Simulation summary

CrTiN2 (space group P4/mmm), Co substituting for Cr, 1 in 8 by DFT-PBEsol → electronic density of states near the Fermi level (within about 0.4 eV) 0.447 states/eV per atom, electron spin polarization in an energy window around EF 3.13 %, net magnetic moment of the simulation cell (spin only) 19.45 Bohr magnetons, highest spin moment of any atom 2.434 Bohr magnetons